Computed values

With DFT-r2SCAN, we obtain for Mn<sub>2</sub>CaAs<sub>2</sub> in I4/mmm, no. 139 a formation energy of -0.83 eV/atom.